Computed values

[r2SCAN+rVV10] dried a-SiO2 with strained, exposed Si sites and 1.4 free OH/nm², reaction [C2H6N]* + MoO2Cl2 → Cl* + [C2H6N]MoO2Cl at a full inhibitor layer of (dimethylamino)trimethylsilane (bound by SiMe3(NMe2) → SiC3H9* + C2H6N*; 0.7 per nm²), 1.45 nm² cell (remark: one patch of a glass that a learned potential made; the slab has a lower form): Bader atomic charge of the Si atom taking part in the reaction, at the transition state = 3.24 e, Bader atomic charge of the N atom taking part in the reaction, at the transition state = -1.17 e, Bader atomic charge of the Mo atom taking part in the reaction, at the transition state = 2.48 e, Bader atomic charge of the Cl atom taking part in the reaction, at the transition state = -0.74 e
[r2SCAN+rVV10] (0001) surface of β-Si3N4 covered with NH2 (6.0 nm⁻²) and NH (6.0 nm⁻²), reaction N-SiH2I* + NH2 → N-SiHI* + NH3 (hydrogen abstraction by a radical; following N-H* + SiH2I2 → N-SiH2I* + HI; the grafted Si is bonded to one NH of the surface), 1.50 nm² cell (remark: charges from the smooth valence density): effective Bader charge at the TS geometry of the Si atom taking part in the reaction = 2.54 e, effective Bader charge at the TS geometry of the H atom taking part in the reaction = -0.47 e, effective Bader charge at the TS geometry of the N atom taking part in the reaction = -0.91 e